{"formula": "trigonal Cs2TcF6(11-20) surface", "sg": "P-3m1", "case": "thickness t = 6.2 Å", "xc": "PBEsol", "work function φ [eV]": 3.64}
{"formula": "YPtPdIn", "case": "film with its surfaces parallel to the (110) planes, ca. 12 Å thick, outermost indium exchanged for aluminum", "xc": "HSE06", "work function φ [eV]": 3.40}